First-principles data

Zr4TaB2 (P21/m) / r2SCAN / mean atomic volume 17.0 Å³ per atom
LiAlW2N4 (P-3m1) / r2SCAN / mean atomic volume 9.3 Å³ per atom